amorphous InGaZnO4 (cooled at 3 K/ps), Zn atom (bonded to 6 O; to 5 O without the defect; 2.77 Å from the defect) at interstitial H (charge -1; as a hydroxyl; nearest metals Zn at 2.5 Å, Zn at 2.6 Å, Ga at 2.7 Å, Zn at 2.8 Å and Ga at 3.2 Å); DFT-r2SCAN (remark: not checked against measurements; a learned potential made the glass; metals trap two of the electrons, and in HSE06 such forms are almost never as stable as charge +1; includes a lasting rearrangement of the glass; without the cell's charged background, about 0.2 eV higher per unit of positive charge; with the core hole its sign may differ); initial-state Zn 1s binding-energy shift (relative to its element's mean in the defect-free film): -0.39 eV; initial-state Zn 1s binding-energy shift (relative to the same atom without the defect): -0.29 eV
gaseous AlFCl2⁺, doublet, cation of: dichlorofluoroaluminium; ωB97X-D3(BJ); zero-point energy: 0.149 eV
w-ZnO:Mg with Mg at 50% of cation sites, located in every other (0001) cation plane, stress-free, Zn24Mg24O48 cell; DFT-PBEsol (remark: not checked against measurements); longitudinal sound speed along c at open circuit: 6.87 km/s
amorphous Si3N4 with 4.3 NH2 and 4.3 NH per nm², reaction N-H* + RuCpEt(CO)2 → N-RuEt(CO)2* + CpH (RuCpEt(CO)2 = dicarbonyl(cyclopentadienyl)(ethyl)ruthenium), 1.16 nm² cell, gas at 10 Pa; transition-state theory on ωB97M-V//r²SCAN+rVV10 (remark: r2SCAN+rVV10 missed its lab check on sticking probabilities; a higher saddle may lie on the way; its edge-sharing tetrahedra may be unusually reactive; one patch of a glass that a learned potential made; the slab has a lower form); log10 of the net rate per site in s⁻¹, ignoring competing reactions (150 °C): -16.3; log10 of the net rate per site in s⁻¹, ignoring competing reactions (250 °C): -13.5; log10 of the net rate per site in s⁻¹, ignoring competing reactions (350 °C): -11.6; log10 of the net rate per site in s⁻¹, ignoring competing reactions (450 °C): -10.2
interstitial C near the interface of SiO2 on the polar faces of 4H-SiC, 6.1 Å into the 4H-SiC from interface 2, the C face, (000-1), of 4H-SiC against SiO2, bonded to 1 C + 2 Si at charge +2, bonded to 4 Si at charge -2; HISS (remark: one site in one model; a lower state of another sort isn't counted; the defect moves or rebonds away from this site; the same calculation in HSE06 missed its lab check); transition level above valence band of 4H-SiC (0/-1): 3.06 eV; transition level above valence band of 4H-SiC (-1/-2): 3.15 eV
Al(CH3CH(CH2)CH3)2Cl adsorbed on Al/Ir-terminated IrAl(110); rev-vdW-DF2 (remark: an adsorbate has partly split); longest C-H bond length within the adsorbate: 1.18 Å; Al-Cl bond length within the adsorbate: 2.68 Å
Cr1 Ga4 (space group No. 229), r2SCAN structure; HSE06 + Boltzmann transport with a constant relaxation time (remark: the same calculation in r2SCAN missed its lab check on Hall coefficients for a constant mean free path; its Fermi surface is small, so slight doping could change this greatly; the mean Hall coefficient's sign depends on the scattering that is assumed; may not be converged); ordinary weak-field Hall coefficient at 295 K (negative if electron-like): 72.2 ×10⁻¹⁰ m³/C
unmodified cobalt (0001), ordered monolayer of the sulfonic acid C4H10O3S (R-SO3H → RSO3* + ½ H2, R = butyl), 3.81 molecules per nm², 1 per cell; rev-vdW-DF2 (remark: this kind of calculation missed its lab check; such tilts were far too large); tilt of the tails from the surface normal: 45 degrees
the reaction RhCl(PF3)2* → Rh(PF3)2* + Cl* on Rh(111); optB88-vdW//rev-vdW-DF2 (remark: this method puts whole depositions too far uphill); reaction energy (each species adsorbed separately): -0.04 eV
the reaction CH3CH(CH3)NCCHNC(CH3)CH3* → CH3CH(CH3)NCCHN* + CH3CCH3* on Co/Si-terminated CoSi(100); RPBE//rev-vdW-DF2; activation barrier from the adsorbed reactant: 0.84 eV; energy of the transition state relative to the gas-phase reactant: -0.34 eV
a 4-atom Fe cluster on Ru(0001), lowest heaped or upright form; r²SCAN+rVV10 (remark: the program warned about an electronic state); shortest Fe-Fe distance within the cluster: 2.34 Å; shortest distance to a surface Ru atom: 2.47 Å; net Bader charge on the cluster: 0.95 e; net Hirshfeld spin moment on the cluster: 13.0 μB; adhesion energy against the free cluster frozen in this shape (positive if bound): 9.25 eV
magnesium- and silicon-codoped wurtzite AlN, with 16.7% and 16.7% of cation sites occupied, respectively, (0001) film at +3% biaxial strain, one quasi-random Al32Mg8Si8N48 cell; DFT (LDA) (remark: the same calculation in r2SCAN+rVV10 missed its lab check); optical permittivity perpendicular to c: 4.61; optical permittivity along c: 4.77
interstitial F in amorphous Ga-Zn oxide (Ga:Zn = 5:1), at a site where it rests at charge -1 as a fluoride ion, with F bonded to Ga at 1.95 Å, Ga at 2.08 Å, Ga at 2.28 Å, Fermi level at the conduction band minimum, against ½F2; DFT-HSE06 (remark: a learned potential made the glass; not checked against measurements; one site in one model); formation energy (charge -1): -3.60 eV
an isolated pair of neutral Sr and Xe atoms, lowest electronic state found, relative to the separate atoms; scalar-relativistic CCSD(T) (remark: not checked against measurements); interaction energy (4 Å apart): 0.076 eV; interaction energy (4.4 Å apart): 0.021 eV
gas-phase reaction Ge(NHtBu)4 → Ge(NHtBu)3 + NHtBu; ωB97M-V//PBE0-D3(BJ) (remark: not checked against measurements); bond dissociation enthalpy at 298 K: 321.0 kJ/mol; Gibbs energy of reaction at 298 K and 1 bar: 259 kJ/mol; Gibbs energy of reaction at 500 K and 1 bar: 215 kJ/mol; Gibbs energy of reaction at 700 K and 1 bar: 171 kJ/mol
SiO₂/Si₃N₄, N atom (bonded to 3 Si at 1.70 to 1.79 Å; 3.3 Å from the defect's centre; 3.7 Å into the amorphous Si3N4 from the interface) at an N vacancy (charge 0; spin moment 1 μB; 5.8 Å into the amorphous Si3N4 from the interface) in a stack; PBEsol ΔSCF on HSE06 geometries (remark: atoms' shifts narrowly missed their lab check; one small model of the interface; atoms move off their sites); initial-state part of the N 1s shift (relative to the mean line inside the amorphous Si3N4 without the defect): -0.26 eV; final-state (screening) part of the N 1s shift (relative to the mean line inside the amorphous Si3N4 without the defect): -0.03 eV
gaseous BOBr⁻, doublet, anion of: bromooxoboron; ωB97X-D3(BJ); B-O distance: 1.237 Å; B-Br distance: 2.213 Å; Br-B-O angle: 128 degrees
amorphous HfO2 between TiN(001) electrodes with 5.2 more O per nm², model's 7 Hf atoms bonded to eight O in the amorphous HfO2 in a stack; PBEsol on r²SCAN geometries (remark: atoms' shifts narrowly missed their lab check; one small model of the interface; the stack has a lower, rebuilt form; the shift's zero is unsure by a few tenths of an eV; the frozen core made Hf's shifts 21% too large in test molecules); mean initial-state Hf 4f binding-energy shift (relative to the mean line 3 to 5.5 Å from the metal in the amorphous HfO2): -0.02 eV; lowest initial-state Hf 4f binding-energy shift (relative to the mean line 3 to 5.5 Å from the metal in the amorphous HfO2): -0.53 eV; highest initial-state Hf 4f binding-energy shift (relative to the mean line 3 to 5.5 Å from the metal in the amorphous HfO2): 0.76 eV
bare Mo(110), C atom (in C4H10Al; bonded to 3 H and C; 3.3 Å above the adsorbate-free surface's top heavy atom) of reacted AlEt3 (split into C4H10Al (on Mo) and C2H5 (on Mo)), coverage 0.89 per nm²; PBEsol ΔSCF on r²SCAN+rVV10 geometries (remark: its lab check passed, but had no case like this; other products may be lower); core-level C 1s binding energy (from the Fermi level, calibrated to one measured line): 284.55 eV
isolated neutral K–Ta diatomic system, lowest electronic state found, relative to the separate atoms; scalar-relativistic ωB97M-V (remark: not checked against measurements; lacks spin-orbit coupling, which matters here); interaction energy (2.8 Å apart): -0.329 eV
a 6-atom Ir cluster on bare TiN(100), lowest form found, unreacted with the surface; DFT-PBEsol (remark: the same calculation in r2SCAN+rVV10 missed its lab check; a larger cell may hold a lower, longer shape); binding energy per atom against isolated adatoms (positive if bound): 1.28 eV; energy to detach one atom as an isolated adatom: 1.32 eV; energy per atom relative to the bulk metal: 1.80 eV; binding energy per atom against free atoms (positive if bound): 6.58 eV; energy to split into adsorbed clusters of 4 and 2 atoms: 1.87 eV; energy to split into adsorbed clusters of 3 and 3 atoms: 2.37 eV
Σ5 (210)[001] symmetric tilt grain boundary of Cu3Au-type Al₃Sc with substitutional Sc on Al sites, 2.68 solute atoms per nm²; r²SCAN + Landauer transport (remark: this method missed its lab check on pure metals' clean boundaries; may not be converged); specific resistance added to the clean boundary's: 0.53 fΩ m²; specific resistance: 2.06 fΩ m²; mean electron reflection probability: 54.3 %; Landauer conductance per area: 0.2633 ×10¹⁵ S/m²
decomposition of adsorbed cyclic CH(SiH₂)CHCHCHCH to adsorbed cyclopentadienyl and adsorbed SiH₂ on the silicon-terminated (011) surface of PtSi (axes ordered b < a < c); r²SCAN+rVV10//rev-vdW-DF2 (remark: the same calculation in rev-vdW-DF2 missed its lab check; a much lower path may exist); activation barrier from the adsorbed reactant: 1.31 eV
Ba1 Ga4 (space group No. 139), r2SCAN structure; DFT-HSE06; ballistic conductance per area (across the (001) plane): 0.253 ×10¹⁵ S/m²; ballistic conductance per area (across the (100) plane): 0.416 ×10¹⁵ S/m²; ballistic conductance per area (across the (110) plane): 0.369 ×10¹⁵ S/m²; ballistic conductance per area (across the (101) plane): 0.400 ×10¹⁵ S/m²; ballistic conductance per area (across the (111) plane): 0.364 ×10¹⁵ S/m²